Relaxed structures from a DFT study of the reaction O-H* + Fe(iPr-amd)2 → O-Fe(iPr-amd)* + HiPr-amd (first ligand exchange; iPr-amd = N,N'-diisopropylacetamidinato) on hydroxylated α-Al2O3(0001), with 15.3 bridging OH per nm²

They can include metastable forms and reference structures, such as a clean host or a free molecule. Learned potentials proposed many of the starting structures, and made any amorphous part.

A slab (Al49C8FeH37N2O84, net moment 4 μB), relaxed in r2SCAN+rVV10 with the first 35 atoms held:
181
Lattice="12.5758 0 0 -6.2879 10.891 0 0 0 27.5" pbc="T T F"
Al 0.001 0 6
Al 8.085 1.556 6
Al 3.594 3.112 6
Al -0.897 4.668 6
Al 7.187 6.224 6
Al 2.696 7.78 6
Al -1.796 9.335 6
O 11.002 0.59 6.137
O 1.299 1.069 6.137
O 3.871 1.453 6.137
O 6.511 2.146 6.137
O 9.383 2.625 6.137
O -0.621 3.009 6.137
O 2.019 3.702 6.137
O 4.892 4.181 6.137
O 7.464 4.565 6.137
O -2.472 5.258 6.137
O 0.401 5.737 6.137
O 2.972 6.121 6.137
O 5.612 6.814 6.137
O -4.091 7.293 6.137
O -1.519 7.677 6.137
O 1.121 8.369 6.137
O 3.994 8.848 6.137
O 6.565 9.233 6.137
O -3.37 9.925 6.137
O -0.498 10.404 6.137
O 2.074 10.789 6.137
Al 5.391 1.038 7.002
Al 0.899 2.594 7.002
Al 8.984 4.149 7.002
Al 4.492 5.705 7.002
Al 0.001 7.261 7.002
Al -4.491 8.817 7.002
Al 3.594 10.373 7.002
Al 2.695 0.517 7.281
Al 10.779 2.074 7.281
Al 6.29 3.63 7.28
Al 1.796 5.19 7.28
Al -2.694 6.743 7.28
Al 5.39 8.298 7.281
Al 0.899 9.854 7.281
O 4.271 0.07 8.284
O 6.786 0.56 8.278
O 9.599 0.933 8.279
O -0.216 1.62 8.283
O 2.295 2.116 8.286
O 5.104 2.489 8.282
O 7.871 3.175 8.28
O 10.386 3.667 8.28
O 0.614 4.041 8.28
O 3.377 4.73 8.277
O 5.893 5.224 8.278
O 8.703 5.598 8.278
O -1.117 6.291 8.276
O 1.399 6.784 8.275
O 4.212 7.157 8.274
O 6.973 7.842 8.281
O -3.094 8.34 8.277
O -0.288 8.716 8.274
O 2.481 9.403 8.277
O 4.993 9.893 8.277
O -4.777 10.269 8.281
Al 3.593 3.115 9.146
Al -0.899 4.672 9.148
Al 6.285 10.886 9.15
Al 8.087 1.551 9.152
Al 7.194 6.218 9.151
Al 2.699 7.783 9.161
Al -1.798 9.334 9.154
Al 5.384 1.04 9.613
Al 0.896 2.593 9.609
Al 8.987 4.143 9.613
Al 4.499 5.71 9.601
Al -0.003 7.272 9.609
Al -4.495 8.81 9.612
Al 3.586 10.364 9.615
O 0.204 5.62 10.44
O 2.985 6.347 10.435
O 1.304 8.272 10.444
O 8.357 0.123 10.461
O 11.184 0.469 10.472
O 1.103 0.964 10.478
O 3.853 1.687 10.473
O 6.694 2.035 10.465
O 9.202 2.516 10.471
O -0.608 3.215 10.487
O 2.193 3.608 10.486
O 4.705 4.079 10.467
O 7.469 4.783 10.462
O -2.281 5.131 10.468
O 5.805 6.691 10.465
O 8.308 7.181 10.467
O -1.524 7.906 10.458
O 3.803 8.739 10.469
O 6.557 9.443 10.464
O -3.192 9.814 10.467
O -0.695 10.306 10.47
Al 1.795 5.262 11.341
Al 2.683 0.516 11.373
Al 10.782 2.06 11.398
Al 6.298 3.626 11.384
Al -2.674 6.735 11.388
Al 5.375 8.269 11.392
Al 0.898 9.852 11.386
Al 8.064 1.571 11.725
Al 3.586 3.152 11.709
Al -0.896 4.665 11.723
Al 7.181 6.236 11.722
Al -1.824 9.366 11.732
Al 6.244 10.858 11.719
Al 2.638 7.781 11.762
O 4.037 0.016 12.622
O 6.927 0.451 12.602
H 4.799 0.62 12.649
O 9.603 1.094 12.57
O 2.38 2.075 12.624
O 5.107 2.649 12.56
O 7.663 3.093 12.628
O -2.009 3.536 12.616
O 3.194 4.669 12.643
O 6.051 5.1 12.602
H 3.936 5.303 12.646
O 8.725 5.761 12.572
O -1.285 6.205 12.592
O 1.54 6.648 12.56
H -0.503 6.791 12.601
O 4.212 7.3 12.557
O 6.769 7.75 12.628
O -2.94 8.222 12.613
H 7.526 8.359 12.64
O -0.281 8.895 12.556
O 2.26 9.326 12.629
O 5.126 9.738 12.61
H 3.02 9.931 12.65
O -4.768 10.448 12.556
O -0.453 1.459 12.671
H 1.077 3.428 12.709
H 8.411 3.713 12.656
O 0.66 4.3 12.667
H 0.39 1.915 12.752
H 7.292 0.154 13.439
H 6.433 4.813 13.435
H 9.769 1.337 13.48
H 2.747 1.788 13.466
H 5.309 2.861 13.471
H -1.64 3.286 13.466
H 8.877 6.016 13.482
H 4.34 7.518 13.481
H -2.562 7.952 13.454
H -0.053 9.022 13.476
H 5.494 9.455 13.45
H -4.559 10.575 13.479
Fe 1.69 5.613 14.124
H -1.828 5.064 14.696
H 5.069 5.957 14.744
H -1.134 7.467 14.914
H 4.179 3.557 15.02
C -1.824 4.949 15.781
C 5.068 6.057 15.832
N 2.705 5.537 15.912
N 0.501 5.666 15.89
H -1.544 3.922 16.028
C -1.219 7.37 16
C 4.286 3.686 16.101
H 4.871 7.102 16.08
H -2.835 5.129 16.159
H 6.064 5.797 16.2
H -2.243 7.603 16.303
H 5.293 3.385 16.404
C 3.997 5.153 16.434
C -0.828 5.939 16.381
H -0.544 8.095 16.46
H 3.565 3.024 16.587
C 1.581 5.515 16.637
H 4.028 5.274 17.525
H -0.873 5.856 17.475
C 1.592 5.322 18.129
H 2.12 4.402 18.386
H 0.589 5.263 18.543
H 2.121 6.143 18.618

A slab (Al49C8FeH37N2O84, net moment 4 μB), relaxed in r2SCAN+rVV10 with the first 35 atoms held:
181
Lattice="12.5758 0 0 -6.2879 10.891 0 0 0 27.5" pbc="T T F"
Al 0.001 0 6
Al 8.085 1.556 6
Al 3.594 3.112 6
Al -0.897 4.668 6
Al 7.187 6.224 6
Al 2.696 7.78 6
Al -1.796 9.335 6
O 11.002 0.59 6.137
O 1.299 1.069 6.137
O 3.871 1.453 6.137
O 6.511 2.146 6.137
O 9.383 2.625 6.137
O -0.621 3.009 6.137
O 2.019 3.702 6.137
O 4.892 4.181 6.137
O 7.464 4.565 6.137
O -2.472 5.258 6.137
O 0.401 5.737 6.137
O 2.972 6.121 6.137
O 5.612 6.814 6.137
O -4.091 7.293 6.137
O -1.519 7.677 6.137
O 1.121 8.369 6.137
O 3.994 8.848 6.137
O 6.565 9.233 6.137
O -3.37 9.925 6.137
O -0.498 10.404 6.137
O 2.074 10.789 6.137
Al 5.391 1.038 7.002
Al 0.899 2.594 7.002
Al 8.984 4.149 7.002
Al 4.492 5.705 7.002
Al 0.001 7.261 7.002
Al -4.491 8.817 7.002
Al 3.594 10.373 7.002
Al 2.695 0.517 7.281
Al 10.779 2.074 7.281
Al 6.29 3.63 7.28
Al 1.796 5.19 7.28
Al -2.694 6.743 7.28
Al 5.389 8.298 7.281
Al 0.9 9.854 7.282
O 4.271 0.069 8.285
O 6.786 0.559 8.279
O 9.599 0.933 8.279
O -0.216 1.62 8.283
O 2.295 2.115 8.285
O 5.104 2.489 8.282
O 7.87 3.175 8.281
O 10.385 3.667 8.28
O 0.614 4.041 8.28
O 3.378 4.73 8.277
O 5.893 5.224 8.278
O 8.702 5.598 8.278
O -1.118 6.291 8.274
O 1.4 6.784 8.275
O 4.212 7.157 8.275
O 6.973 7.842 8.281
O -3.094 8.34 8.277
O -0.288 8.716 8.275
O 2.482 9.403 8.277
O 4.993 9.893 8.277
O -4.776 10.269 8.282
Al 3.593 3.115 9.145
Al -0.899 4.672 9.147
Al 6.285 10.886 9.15
Al 8.087 1.551 9.153
Al 7.194 6.219 9.152
Al 2.699 7.783 9.162
Al -1.797 9.334 9.154
Al 5.385 1.04 9.614
Al 0.895 2.593 9.608
Al 8.986 4.143 9.613
Al 4.5 5.71 9.601
Al -0.003 7.272 9.608
Al -4.495 8.81 9.612
Al 3.587 10.364 9.615
O 0.202 5.622 10.437
O 2.986 6.346 10.435
O 1.305 8.271 10.445
O 8.358 0.122 10.462
O 11.184 0.469 10.472
O 1.103 0.964 10.479
O 3.853 1.686 10.473
O 6.694 2.035 10.466
O 9.201 2.516 10.471
O -0.612 3.214 10.482
O 2.196 3.607 10.481
O 4.707 4.078 10.466
O 7.469 4.783 10.464
O -2.283 5.133 10.468
O 5.805 6.692 10.465
O 8.308 7.183 10.469
O -1.524 7.904 10.458
O 3.803 8.739 10.47
O 6.557 9.443 10.464
O -3.192 9.812 10.47
O -0.694 10.305 10.471
Al 1.794 5.26 11.337
Al 2.683 0.515 11.373
Al 10.781 2.06 11.399
Al 6.299 3.627 11.386
Al -2.674 6.735 11.387
Al 5.374 8.27 11.391
Al 0.899 9.852 11.386
Al 8.064 1.571 11.726
Al 3.588 3.152 11.707
Al -0.899 4.665 11.721
Al 7.179 6.236 11.723
Al -1.822 9.366 11.733
Al 6.244 10.858 11.719
Al 2.636 7.777 11.765
O 4.037 0.015 12.622
O 6.928 0.45 12.602
H 4.799 0.62 12.649
O 9.603 1.096 12.572
O 2.38 2.075 12.622
O 5.108 2.647 12.558
O 7.662 3.094 12.631
O -2.015 3.539 12.614
O 0.662 4.287 12.637
O 3.196 4.668 12.641
O 6.048 5.104 12.604
H 3.937 5.303 12.645
O 8.723 5.763 12.574
O -1.285 6.201 12.601
O 1.54 6.643 12.564
H -0.504 6.787 12.609
O 4.213 7.299 12.558
O 6.768 7.751 12.629
O -2.928 8.218 12.624
H 7.523 8.362 12.643
O -0.278 8.893 12.553
O 2.26 9.324 12.63
O 5.125 9.739 12.61
O -4.768 10.447 12.556
O -0.454 1.459 12.673
H 1.081 3.415 12.679
H 8.411 3.713 12.657
H 3.021 9.927 12.651
H 0.389 1.914 12.756
H 7.291 0.152 13.439
H 6.42 4.823 13.444
H -2.509 7.925 13.438
H 9.774 1.336 13.482
H 2.744 1.795 13.468
H 5.311 2.853 13.47
H -1.659 3.293 13.471
H 8.869 6.042 13.478
H 4.35 7.514 13.481
H -0.037 8.989 13.473
H 5.491 9.459 13.451
H -4.556 10.571 13.479
Fe 1.641 5.579 14.115
H 4.066 3.47 14.924
H -1.54 5.129 14.885
H 4.877 5.872 14.927
H -0.753 2.769 15.273
N 0.308 5.2 15.676
C -1.086 4.842 15.841
H 10.178 3.111 15.854
C -1.337 3.337 16.004
C 4.132 3.477 16.016
N 2.492 5.296 15.963
C 4.83 5.882 16.02
H 5.14 3.183 16.321
H 4.579 6.894 16.344
H 3.429 2.735 16.398
H 5.819 5.626 16.408
C 1.319 4.907 16.48
C 3.773 4.89 16.493
H -1.641 6.727 16.744
H -2.883 5.469 16.884
C -1.807 5.662 16.915
H -1.064 2.97 16.995
H 3.765 4.895 17.593
H 1.508 3.161 17.725
C 1.221 4.212 17.812
H -1.458 5.427 17.922
H 0.214 4.253 18.214
H 1.9 4.674 18.53

A slab (Al49C8FeH37N2O84, net moment 4 μB), relaxed in r2SCAN+rVV10 with the first 35 atoms held:
181
Lattice="12.5758 0 0 -6.2879 10.891 0 0 0 27.5" pbc="T T F"
Al 0.001 0 6
Al 8.085 1.556 6
Al 3.594 3.112 6
Al -0.897 4.668 6
Al 7.187 6.224 6
Al 2.696 7.78 6
Al -1.796 9.335 6
O 11.002 0.59 6.137
O 1.299 1.069 6.137
O 3.871 1.453 6.137
O 6.511 2.146 6.137
O 9.383 2.625 6.137
O -0.621 3.009 6.137
O 2.019 3.702 6.137
O 4.892 4.181 6.137
O 7.464 4.565 6.137
O -2.472 5.258 6.137
O 0.401 5.737 6.137
O 2.972 6.121 6.137
O 5.612 6.814 6.137
O -4.091 7.293 6.137
O -1.519 7.677 6.137
O 1.121 8.369 6.137
O 3.994 8.848 6.137
O 6.565 9.233 6.137
O -3.37 9.925 6.137
O -0.498 10.404 6.137
O 2.074 10.788 6.137
Al 5.39 1.038 7.002
Al 0.899 2.594 7.002
Al 8.984 4.149 7.002
Al 4.492 5.705 7.002
Al 0.001 7.261 7.002
Al -4.49 8.817 7.002
Al 3.594 10.373 7.002
Al 2.696 0.52 7.28
Al 10.78 2.076 7.28
Al 6.287 3.631 7.282
Al 1.797 5.186 7.282
Al -2.693 6.742 7.281
Al 5.39 8.299 7.281
Al 0.898 9.854 7.28
O 4.276 0.065 8.28
O 6.789 0.559 8.276
O 9.597 0.933 8.278
O -0.217 1.621 8.279
O 2.297 2.113 8.273
O 5.105 2.49 8.278
O 7.866 3.18 8.283
O 10.38 3.672 8.278
O 0.612 4.044 8.275
O 3.378 4.736 8.281
O 5.891 5.231 8.282
O 8.697 5.6 8.281
O -1.114 6.288 8.281
O 1.4 6.781 8.278
O 4.211 7.158 8.284
O 6.967 7.844 8.285
O -3.092 8.338 8.278
O -0.282 8.711 8.277
O 2.481 9.4 8.281
O 4.993 9.895 8.278
O -4.774 10.267 8.277
Al 0.003 0.001 9.149
Al 8.085 1.553 9.146
Al 2.696 7.777 9.147
Al -1.791 9.332 9.149
Al 3.59 3.111 9.155
Al -0.895 4.665 9.154
Al 7.187 6.223 9.15
Al 5.38 1.037 9.609
Al 0.895 2.596 9.611
Al 8.98 4.151 9.611
Al 4.482 5.707 9.621
Al 0.001 7.254 9.614
Al -4.488 8.823 9.608
Al 3.592 10.374 9.61
O 2.201 3.588 10.447
O 8.358 0.12 10.461
O 11.186 0.478 10.467
O 1.112 0.963 10.462
O 3.871 1.68 10.465
O 6.69 2.03 10.465
O 9.194 2.518 10.46
O -0.629 3.231 10.459
O 4.711 4.083 10.463
O 7.454 4.795 10.475
O -2.292 5.149 10.467
O 0.216 5.628 10.472
O 2.973 6.354 10.473
O 5.787 6.697 10.502
O 8.3 7.19 10.463
O -1.517 7.902 10.461
O 1.305 8.26 10.461
O 3.814 8.747 10.473
O 6.568 9.46 10.459
O -3.184 9.815 10.465
O -0.682 10.299 10.462
Al 2.702 0.52 11.391
Al 10.779 2.074 11.383
Al 6.278 3.617 11.363
Al 1.807 5.166 11.422
Al -2.683 6.748 11.386
Al 5.405 8.314 11.379
Al 0.896 9.852 11.384
Al -0.015 0.034 11.719
Al 8.062 1.573 11.715
Al 3.549 3.148 11.733
Al -0.927 4.691 11.725
Al 7.188 6.264 11.722
Al 2.665 7.787 11.705
Al -1.815 9.359 11.72
O 6.934 0.45 12.606
O 9.6 1.094 12.564
O -0.428 1.549 12.624
O 2.431 1.981 12.592
H 0.318 2.175 12.645
O 5.11 2.701 12.579
O 7.675 3.115 12.596
O 10.509 3.555 12.599
H 8.455 3.699 12.602
O 0.586 4.198 12.575
O 3.116 4.624 12.61
O 8.719 5.776 12.567
O -1.323 6.215 12.628
O 1.538 6.677 12.611
O 4.215 7.38 12.646
O 6.774 7.781 12.621
O -2.942 8.229 12.605
H 7.523 8.402 12.649
O -0.275 8.885 12.568
O 2.278 9.322 12.612
O 5.155 9.787 12.617
H 3.012 9.961 12.616
O -4.768 10.428 12.567
O -2.213 10.877 12.624
H 4.824 0.605 12.65
O 6.115 5.13 12.716
H -0.558 6.814 12.655
H 7.305 0.181 13.45
H -1.676 3.281 13.432
H 6.668 4.704 13.386
H -2.552 7.947 13.436
H 4.24 7.942 13.428
H 5.587 9.515 13.432
H 9.776 1.338 13.472
H 2.777 1.76 13.46
H 5.18 3.05 13.475
H 0.815 4.415 13.478
H 8.891 6.03 13.473
H 1.911 6.41 13.459
H -0.117 9.148 13.475
H -4.59 10.696 13.468
Fe 4.311 5.479 13.75
H 6.736 2.503 14.71
H 3.291 8.858 14.734
H 4.365 1.503 14.806
H 1.296 7.469 15.153
N 4.727 4.179 15.56
N 3.708 6.181 15.588
H 4.806 8.569 15.647
C 3.716 8.632 15.716
C 6.638 2.664 15.786
C 4.291 1.764 15.865
H 3.249 1.994 16.098
H 7.286 3.501 16.058
C 5.196 2.955 16.195
C 1.614 7.359 16.195
H 7.005 1.769 16.297
C 4.059 5.079 16.264
C 3.142 7.332 16.277
H 4.585 0.877 16.435
H 3.466 9.475 16.365
H 1.18 6.436 16.586
H 1.202 8.2 16.76
H 5.202 3.072 17.285
H 3.425 7.302 17.337
C 3.703 4.882 17.722
H 3.43 3.846 17.914
H 2.865 5.508 18.016
H 4.548 5.123 18.372

A slab (Al49C8FeH37N2O84, net moment 4 μB), relaxed in r2SCAN+rVV10 with the first 35 atoms held:
181
Lattice="12.5758 0 0 -6.2879 10.891 0 0 0 27.5" pbc="T T F"
Al 0.001 0 6
Al 8.085 1.556 6
Al 3.594 3.112 6
Al -0.897 4.668 6
Al 7.187 6.224 6
Al 2.696 7.78 6
Al -1.796 9.335 6
O 11.002 0.59 6.137
O 1.299 1.069 6.137
O 3.871 1.453 6.137
O 6.511 2.146 6.137
O 9.383 2.625 6.137
O -0.621 3.009 6.137
O 2.019 3.702 6.137
O 4.892 4.181 6.137
O 7.464 4.565 6.137
O -2.472 5.258 6.137
O 0.401 5.737 6.137
O 2.972 6.121 6.137
O 5.612 6.814 6.137
O -4.091 7.293 6.137
O -1.519 7.677 6.137
O 1.121 8.369 6.137
O 3.994 8.848 6.137
O 6.565 9.233 6.137
O -3.37 9.925 6.137
O -0.498 10.404 6.137
O 2.074 10.788 6.137
Al 5.39 1.038 7.002
Al 0.899 2.594 7.002
Al 8.984 4.149 7.002
Al 4.492 5.705 7.002
Al 0.001 7.261 7.002
Al -4.49 8.817 7.002
Al 3.594 10.373 7.002
Al 2.695 0.521 7.281
Al 10.781 2.075 7.282
Al 6.288 3.631 7.281
Al 1.797 5.185 7.282
Al -2.694 6.741 7.281
Al 5.392 8.298 7.28
Al 0.898 9.855 7.279
O 4.276 0.065 8.281
O 6.789 0.557 8.281
O 9.598 0.931 8.28
O -0.216 1.622 8.281
O 2.297 2.116 8.278
O 5.105 2.488 8.279
O 7.869 3.176 8.281
O 10.382 3.671 8.278
O 0.613 4.046 8.278
O 3.377 4.733 8.277
O 5.891 5.226 8.276
O 8.699 5.6 8.277
O -1.116 6.292 8.283
O 1.397 6.785 8.278
O 4.209 7.157 8.276
O 6.972 7.844 8.281
O -3.089 8.335 8.281
O -0.286 8.712 8.279
O 2.48 9.401 8.277
O 4.994 9.894 8.28
O -4.773 10.267 8.279
Al 2.696 7.78 9.136
Al -1.795 9.334 9.145
Al 0.005 0.002 9.153
Al 8.087 1.554 9.151
Al 3.59 3.114 9.155
Al -0.896 4.668 9.153
Al 7.188 6.219 9.151
Al 5.385 1.044 9.609
Al 0.9 2.602 9.619
Al 8.98 4.146 9.611
Al 4.489 5.702 9.611
Al 0.002 7.256 9.615
Al -4.496 8.814 9.611
Al 3.599 10.37 9.611
O 2.962 6.337 10.447
O 8.37 0.115 10.464
O 11.188 0.473 10.471
O 1.111 0.963 10.465
O 3.867 1.677 10.461
O 6.697 2.028 10.467
O 9.199 2.513 10.466
O -0.626 3.227 10.468
O 2.198 3.598 10.475
O 4.708 4.075 10.462
O 7.462 4.786 10.462
O -2.294 5.14 10.467
O 0.203 5.629 10.467
O 5.8 6.701 10.462
O 8.303 7.186 10.467
O -1.506 7.9 10.49
O 1.293 8.282 10.464
O 3.804 8.739 10.466
O 6.565 9.455 10.465
O -3.187 9.808 10.462
O -0.685 10.295 10.47
Al 2.691 0.521 11.384
Al 10.782 2.063 11.396
Al 6.287 3.627 11.386
Al -2.698 6.73 11.392
Al 5.4 8.297 11.391
Al 0.904 9.877 11.358
Al 1.781 5.211 11.455
Al 12.554 0.017 11.729
Al 8.074 1.576 11.725
Al 3.563 3.142 11.721
Al -0.926 4.666 11.718
Al 7.162 6.24 11.723
Al 2.697 7.738 11.679
Al -1.832 9.346 11.708
O 4.24 7.312 12.536
O 6.959 0.433 12.592
H 4.805 0.631 12.592
O 9.606 1.084 12.572
O -0.419 1.538 12.632
O 2.442 1.998 12.602
O 5.11 2.652 12.565
O 7.665 3.099 12.617
O 10.522 3.542 12.611
H 8.417 3.715 12.648
O 0.606 4.226 12.592
O 3.165 4.645 12.632
O 6.043 5.106 12.612
O 8.703 5.764 12.572
O -1.337 6.186 12.631
H -0.547 6.747 12.62
O 1.554 6.699 12.606
O 6.773 7.765 12.627
O -2.934 8.217 12.619
O 2.245 9.25 12.648
O 5.135 9.775 12.614
O -4.765 10.43 12.567
O -2.214 10.88 12.604
H 0.332 2.155 12.664
H 3.889 5.288 12.689
H 7.529 8.376 12.651
O -0.304 8.985 12.725
H 2.999 9.854 12.787
H -1.659 3.266 13.442
H 6.443 4.818 13.437
H -2.519 7.946 13.442
H 5.524 9.478 13.441
H 7.229 0.163 13.479
H 9.753 1.336 13.484
H 2.807 1.744 13.453
H 5.251 2.93 13.471
H 0.773 4.578 13.468
H 8.862 6.036 13.476
H 4.374 7.475 13.469
H -0.38 9.621 13.461
H -4.594 10.685 13.473
Fe 1.118 7.894 13.952
H 7.377 1.83 14.627
H 4.89 1.032 14.725
H 1.488 5.4 15.104
H -0.293 5.489 15.152
N 0.405 10.147 15.582
C 7.489 1.573 15.682
C 5.027 1.06 15.807
H 8.49 1.165 15.843
C 0.613 5.453 15.763
N 0.641 7.887 15.823
H 4.268 0.41 16.249
C 6.433 0.575 16.155
H 4.859 2.081 16.165
H 7.406 2.503 16.25
C 0.274 9.086 16.338
H 0.597 4.542 16.365
C 0.713 6.689 16.651
H 2.865 6.603 16.76
H 6.525 0.546 17.248
C 2.018 6.644 17.45
H -0.127 6.656 17.356
C -0.323 9.102 17.731
H -1.109 8.349 17.794
H -0.765 10.06 17.982
H 2.054 5.762 18.094
H 2.139 7.53 18.073
H 0.416 8.855 18.495

A molecule (C8H18N2), relaxed in r2SCAN+rVV10:
28
C8H18N2
H -0.483 0.021 -0.924
C 0.103 -2.058 -2.373
C 0.412 -1.855 -0.897
C -0.545 -2.657 -0.016
N 0.359 -0.429 -0.598
C 0.955 0.173 0.49
C 2.103 -0.564 1.116
N 0.654 1.33 0.956
C -0.449 2.072 0.367
C -1.782 1.592 0.943
C -0.242 3.553 0.658
H 0.138 -3.116 -2.633
H -0.902 -1.693 -2.605
H 0.814 -1.518 -2.998
H 1.434 -2.189 -0.708
H -0.349 -2.48 1.042
H -1.579 -2.364 -0.22
H -0.453 -3.728 -0.209
H 2.503 0.056 1.913
H 1.796 -1.526 1.532
H 2.89 -0.76 0.384
H -0.473 1.959 -0.732
H -2.619 2.149 0.518
H -1.781 1.74 2.025
H -1.946 0.528 0.756
H -1.048 4.154 0.231
H -0.216 3.714 1.737
H 0.707 3.894 0.245
